gaseous pyrrole by binary-encounter-Bethe (BEB) theory on G0W0 levels//ωB97X-D3(BJ) (remark: not checked against measurements) => total ionization cross section at an incident electron energy of 70 eV 12.1 Å², total ionization cross section at an incident electron energy of 100 eV 11.7 Å², total ionization cross section at an incident electron energy of 200 eV 9.24 Å², total ionization cross section at an incident electron energy of 500 eV 5.41 Å², total ionization cross section at an incident electron energy of 1000 eV 3.27 Å²
a Ge dangling bond (backed by two Ge and one O) with B in place of the Ge near the interface of HfO2 on Ge(001), 0.3 Å into the Ge from interface 2, the lower (001) face of Ge against HfO2 by HSE06 hybrid DFT (remark: one site in one model; not checked against measurements) => passivation reaction energy (negative if exothermic) exchanging atoms with α-rhombohedral B and Ge (Fermi level at mid-gap of Ge) 0.15 eV
elementary step NH3* + F* → NH2* + HF* on Pt(111) by harmonic transition-state theory on RPBE//rev-vdW-DF2 => log₁₀(k_−1/s⁻¹), reverse step, per site with θ = 1 for each reacting adsorbate, T = 300 °C 8.1
(111) facet of In2O3 in the bixbyite structure, hydroxylated to 3.4 bridging OH per nm², surface O atom (bonded to H and In, and to Mg of the adsorbate; 0.7 Å above the adsorbate-free surface's top heavy atom) beside the adsorbed product of the step O-H* + MgCp2 → O-Mg(C5H5)* + CpH, coverage = 0.56/nm2 by HSE06 ΔSCF on r2SCAN+rVV10 geometries (remark: its lab check passed, but had no case like this; the product may have lower forms) => O 1s core ionization energy (relative to the vacuum level of the surface with no adsorbate, calibrated using one experimental peak) 535.77 eV, XPS chemical shift of O 1s from the substrate component 1.94 eV
SiBrI2* on Si-terminated HfSi(210) (cell axes b < c < a) by rev-vdW-DF2 (remark: some starts fell apart, so it may be short-lived) => adsorbate net charge from Bader charge analysis -0.74 e, work function change upon adsorption at one adsorbate per 1.07 nm² 0.43 eV, highest unscaled harmonic adsorbate frequency ω_max 376 cm⁻¹
MgZnSe2 [P-4m2], Fe on Zn's site, an ordered alloy by HSE06 hybrid DFT (remark: less sure for a partly filled d or f shell; the host's gap may be too narrow; this method missed its lab check) => transition level ε(0/+1) measured from the VBM 0.59 eV, transition level ε(0/+1) measured down from the CBM 2.35 eV
TiSi [Pnma], randomly distributed C interstitials, 6.2 for every 100 atomic sites of the perfect crystal by LDA on PBEsol geometries (remark: the interstitials may not be on their most stable site) => DOS at EF 0.42 states/(eV atom)
amorphous indium gallium zinc oxide with an atomic ratio of In:Ga:Zn = 3:1:1, O atom (bonded to 4 In at 2.15 to 2.34 Å), defect-free quenched configuration #6 by r2SCAN with semicore states (remark: such values missed their lab check; a learned potential made the glass) => ¹⁷O quadrupole coupling constant (C_Q) 3.79 MHz
gaseous In(NEtMe)3, name: tris(ethylmethylamido)indium by G0W0@ωB97X-D3(BJ)//ωB97X-D3(BJ) (remark: not checked against measurements) => binding energy of occupied level 8, counted from the highest, with levels of like energy grouped 12.6 eV, binding energy of occupied level 9, counted from the highest, with levels of like energy grouped 13.2 eV, binding energy of occupied level 10, counted from the highest, with levels of like energy grouped 13.4 eV, binding energy of occupied level 11, counted from the highest, with levels of like energy grouped 14.1 eV, binding energy of occupied level 12, counted from the highest, with levels of like energy grouped 14.4 eV, binding energy of occupied level 13, counted from the highest, with levels of like energy grouped 14.4 eV
the gas-phase ion-pair formation e⁻ + Mo(CO)3(NH3) → Mo(CO)2(NH3)⁻ + CO⁺ + e⁻ by CCSD(T)//ωB97X-D3(BJ) (remark: not checked against measurements) => thermodynamic threshold (T = 0 K) 15.70 eV
Lu-substituted rutile TiO2 with interstitial hydrogen (16-f.u. supercell, 1 Lu_Ti, 1 H_i), minimum-energy configuration among those examined, no residual stress, sp. gr. P1, rutile parent-cell axes (a ≤ b) by DFT (PBEsol) (remark: the same calculation in r2SCAN+rVV10 missed its lab check; the rutile cell can't hold a distortion that may lower it; the cell is polar, so this may be a frozen ferroelectric's response; undoped rutile TiO2 comes out much too soft) => a-axis soft-mode frequency 49 cm⁻¹, ω_soft (E ∥ b) 56 cm⁻¹, c-axis soft-mode frequency 62 cm⁻¹, fraction of the a-axis ionic permittivity due to the soft mode 0.13, Δε_soft/ε_ion along b 0.20, fractional soft-mode contribution to ε_ion along c 0.15
beta-Si3N4 [P63/m], C on Si's site next to a vacancy of N, on the N site with 3 Si neighbours at a mean 1.74 Å, net spin 1 μB at charge 0 and 0 μB at charge -1, in a metastable form at charge 0 by DD-r2SCAN (remark: such values missed their lab check) => classical (Franck-Condon) emission energy for radiative electron capture at charge 0 1.65 eV, vertical photoionization energy for electron emission from charge state -1 3.96 eV, Eem for hole capture at q = -1 (vertical, if radiative) 2.99 eV, vertical absorption energy for exciting a valence band electron to the defect at charge 0 5.30 eV